DFT results

## Ru3SiV2Zr3 (P-6)
vdW-DF-C09 results
remark: doubtful: it includes the strain energy of another functional's geometry
mixing enthalpy with respect to P-62m ZrRuSi and P-62m ZrRuV: 26.75 meV/atom